First-principles data

Ta3Ir3RuAl (I4/mmm)
functional: optB86b-vdW
remark: doubtful: it includes the strain energy of another functional's geometry
Ta3Ru4Al–Ta3Ir4Al mixing energy (P4/mmm endmembers as reference): 23.51 meV per atom